DFT results

* H2* → 2 H* on silicon-terminated TaSi2(10-12) precovered with 9.2 chlorine atoms per square nanometre, in-plane cell area 1.53 nm²: RPBE//rev-vdW-DF2 (remark: the layer has a lower arrangement that the search missed; the surface itself rearranges; counts from the reactant's rearranged layer; the top may be too high, as its layer is in a higher form than the reactant's; may include a further rebuilding of the surface; the layer is metastable; getting through the layer probably has a higher barrier) transition-state energy referenced to the vapor-phase reactant 0.69 eV